Computed values

At the r2SCAN+rVV10 level, ordered Sn0.75Ge0.25S2 (P-4, no. 81) shows a bulk modulus K of 21 GPa.
At the r2SCAN level, Bi2Se2S (R-3m, no. 166) shows a bulk modulus K of 23 GPa.
At the r2SCAN level, Gd2BeB2O7 (P-42_1m, no. 113) shows a bulk modulus K of 191 GPa.
At the r2SCAN level, L11 NiCu (R-3m, no. 166) shows a bulk modulus K of 194 GPa.